DFT results

A substitutional In impurity at the Hf site in monoclinic hafnium oxide (charge +1, spin 1, about C1 symmetry, nucleus: O with 2 Hf at 2.07 to 2.10 Å, 1 O at 2.32 Å and 1 In at 2.50 Å, 2.98 Å from the atom with the most spin) was studied in HSE (remark: a lower, rearranged state exists), where its oxygen-17 hyperfine interaction tensor eigenvalue closest to zero equals 22.2 MHz, its principal component of A(¹⁷O) with the second-largest magnitude equals 23.7 MHz, its ¹⁷O A-tensor eigenvalue of largest magnitude equals -120 MHz and its core spin-polarisation contribution to A_iso(¹⁷O) equals 40.9 MHz. Within LC-ωPBE-D3(BJ)/SMD//B3LYP-D4, the aqueous cleavage of the Ta-O bond of TaO(OH)2-OTaO(OH)2 (a cluster model of Ta2O5) by acid hydrolysis with H3O⁺ (4 further explicit waters, etchant at 1 mol/L, hydrolysis) (remark: this method missed its lab check; the change with temperature is unreliable; the metal has fewer neighbors than in many solids, so may react far more easily than its film; the metal may hold too few waters; ωB97M-V's barriers on metals are below measured ones; forms with a further bridge, which can be much lower, were left out) is found to have a log₁₀(k_TST/s⁻¹) per bond (80 °C, [etchant] = 1 M) of 2.4 and a log₁₀(k_TST/s⁻¹) per bond (160 °C, [etchant] = 1 M) of 4.3. Within CCSD(T)//ωB97X-D3(BJ), gaseous RhHCl (name: chlorohydridorhodium) (remark: not checked against measurements; not a one-electron transition, so may not be a spectrum's first strong band) is found to have a vertical photodetachment energy of the anion of 3.05 eV. Within r2SCAN+rVV10//rev-vdW-DF2, Rh(hfac)(CO) adsorbed on Rh(211) (hfac: hexafluoroacetylacetonate) (remark: the same calculation in rev-vdW-DF2 missed its lab check; the slab's lower magnetic state isn't used) is found to have a formation energy with Rh(s), CH4(g), H2O(g), HF(g) and H2(g) as reference species of 9.58 eV. an anatase TiO2 supercell of 8 formula units with 1 Ti replaced by Ca and 1 O vacancy (lowest-energy config. found, stress = 0, SG Cm) was studied in r2SCAN+rVV10 (remark: not checked against measurements; the anatase cell is probably only metastable), where its length of the shortest cell axis equals 3.757 Å, its median of the lattice constants a, b and c equals 3.806 Å, its largest unit cell length equals 10.103 Å, its volume per formula unit equals 36.12 Å³ and its largest deviation of an atom from its ideal position equals 0.69 Å. An O atom (bonded to 2 Ga and 1 Zn at 1.82 to 2.00 Å) in amorphous InGaZnO4 (undefected host, quenched structure no. 2) was studied in r2SCAN with semicore states (remark: such values missed their lab check; a learned potential made the glass), where its electric quadrupole coupling constant C_Q of the O-17 nucleus equals 4.26 MHz. A substitutional Se impurity at the As site in zinc blende indium arsenide (+1 charge state, excluding phonon scattering by free carriers) was studied in HSE06 (partly with r2SCAN force constants) + T-matrix and Boltzmann transport (remark: the same calculation in r2SCAN missed its lab check on dopants that give free carriers; the defect's scattering is probably a little low), where its critical defect concentration for a 10% drop in κ_L at 300 K equals 6.7e+19 per cm³. the reaction SiCl3CH3* → CH3* + SiCl3* on Si-terminated NiSi2(111) was studied in RPBE//rev-vdW-DF2, where its E_a,app (from the gas-phase reactant) equals 1.86 eV. the electron-induced cleavage of a free Ir(PF3)4 molecule into neutral Ir(PF3)3, the PF3⁺ fragment ion and 2 outgoing electrons was studied in B2GP-PLYP-D3(BJ)//ωB97X-D3(BJ) (remark: not checked against measurements), where its thermochemical threshold at 0 K equals 13.15 eV. the gas-phase reaction SiCl3(OSiMe3) → SiCl3 + OSiMe3 was studied in a collision-limit estimate on ωB97M-V//PBE0-D3(BJ) (remark: not checked against measurements), where its log₁₀ of the upper-bound high-pressure-limit rate coefficient in s⁻¹ at 200 °C equals -43.7, its log₁₀ of the upper-bound high-pressure-limit rate coefficient in s⁻¹ at 300 °C equals -32.6 and its log₁₀ of the upper-bound high-pressure-limit rate coefficient in s⁻¹ at 400 °C equals -24.8. C2H6 adsorbed on Al/Sc-terminated Al3Sc(111) was studied in rev-vdW-DF2 (remark: this method missed its lab check on binding energies), where its ΔG_ads (harmonic approximation, 200 °C, 10 Pa) equals 0.70 eV, its ΔG_ads (harmonic approximation, 300 °C, 10 Pa) equals 0.89 eV and its ΔG_ads (harmonic approximation, 400 °C, 10 Pa) equals 1.09 eV. Pd4Ca4Si3 (#15) (r2SCAN-relaxed structure, b < c < a) was studied in HSE, where its product of bulk resistivity and electron mean free path ρ_0λ (constant λ, conductivity averaged over directions) equals 31.3 ×10⁻¹⁶ Ω m². Si on Al's site at the antiphase boundary on (112) in NiAl (Pm-3m) (with a shift of 1/2[11-1]) was studied in PBEsol on r2SCAN geometries (remark: not checked against measurements), where its ΔE_seg (site adjacent to the fault plane, nearest position, negative = segregation favored) equals -0.062 eV and its E_seg at the most stable site near the fault, negative for binding equals -0.136 eV. Within RPBE, a substitutional vanadium impurity in body-centered cubic tungsten (remark: the same calculation in PBEsol missed its lab check) is found to have a relaxation volume ΔV_rel of -2.5 Å³, a strain derivative of the formation energy under tensile biaxial strain in the (110) plane of 55 meV/% and a strain derivative of the defect formation energy under uniaxial tension along [100] of 21 meV/%. Within RPBE on rescaled rev-vdW-DF2 geometries, the O_Si defect 3.0 Å beneath the Co/Si-terminated (100) surface of CoSi (relaxed O position: off-site) (remark: the same calculation in rev-vdW-DF2 missed its lab check on pure metals; the clean slab may be magnetic) is found to have an O_Si defect formation energy with chemical potentials from gas-phase H2O minus H2 for O and the elemental solid for Si of 3.81 eV. Within r2SCAN+rVV10, single-layer Ga2S3 with an α-In2Se3-type structure (at -2% biaxial strain, in a form with sixfold metals and the middle anion centred (AbCaB), on the polar form's lattice) (remark: not checked against measurements) is found to have a total energy minus that of the polar structure of 344.14 meV per 5-atom cell.